Simulation summary

crystal	space group	system	method	remark	average electron effective mass [mₑ]	experiment
RbLi₃O₂	P-3m1	-	LDA	-	0.51	-
SnGeSSe	Pm	+3% biaxial strain in the (001) plane	r²SCAN+rVV10	-	0.29	-
MgZnSe₂	P3m1	uniaxial strain ∥ [11-20]: +1.5%	PBE	-	0.13	-
matlockite-type SrFBr	P4/nmm	-3% uniaxial strain along [110], other dimensions held	PBE+D3(BJ)	-	0.33	-
ScGaP₂O₈	P-4	(001) plane strained biaxially by -1%	PBE	-	0.70	-
TiO2-II	Pbcn	+3% biaxial strain in the (010) plane, other dimensions held	mBJ	doubtful	2.46	unstrained TiO2 (anatase, I41/amd): electron mass 1 m_e (approximate)
CsGeI3	R3m	-0.5% biaxial strain in the (11-20) plane	PBEsol	-	0.21	-
BeZn₃Te₄	R3m	-	PBEsol	-	0.11	-
ZrSi₅C₆	P31m	-	GFN1-xTB (tight binding)	doubtful	4.84	-
Mg2TiGeO6	R3	+0.5% biaxial strain in the (0001) plane	BLYP	-	1.28	-
GST124 (GeSb₂Te₄)	-	2D form	PBE	-	0.09	-
Sn4S2SeTe	Pm	-1% biaxial strain in the (100) plane	GLLB-SC	-	0.26	-